When pyroxene-type iron metagermanate is calculated with r2SCAN+U, the formation energy is -1.8 eV/atom. When Sc2SnTe4 (space group No. 62) is calculated with MPB, on r2SCAN with the gap of HSE06, the minimum pitch between two waveguides at 1310 nm is 799 nm.